Task: estimate the HSE06 ΔSCF on r2SCAN+rVV10 geometries result for a C atom (in C2H6Al; bonded to 3 H and Al; one of 2 alike) of reacted AlMe3 (split into C2H6Al (on O) and CH3 (on Si)) on amorphous SiO2 with a surface OH density of 4.1 nm⁻² (coverage = 0.69/nm2) (remark: its lab check passed, but had no case like this; one small patch, and a learned potential made the glass; the surface is metastable, as it has a lower form; other products may be lower).
Answer: BE(C 1s) relative to E_vac of the surface prior to adsorption (single-line experimental calibration) 288.88 eV